First-principles data

We ran SCAN on Ti₆InBi (No. 187) (remark: doubtful: it includes the strain energy of another functional's geometry) and found that its formation energy referenced to the P63/mmc phases of Ti₃In and Ti₃Bi is -11.74 meV atom⁻¹.